{"compound": "Al1 N2 Ti1", "space_group": "I41/amd", "system": "vacancy-assisted diffusion of substitutional Ag on N sites, an ordered alloy", "method": "r²SCAN", "QTAIM (Bader) net atomic charge of Ag at the saddle point [e]": -0.97, "local magnetic moment on Ag in the transition state [Bohr magnetons]": 0.0, "V_rel (saddle point) [Å³]": 20.5, "minimum Ag-Al distance at the transition state [Å]": 2.32, "minimum Ag-Ti distance at the transition state [Å]": 2.35, "minimum Ag-N distance at the transition state [Å]": 2.59}